When the palladium platinum silicide Pd3Pt3Si2 (space group Pmmm) is calculated with SevenNet-l3i5 (machine-learned potential), the GH is 49.07 GPa and the Hill-averaged Young's modulus is 136.2 GPa.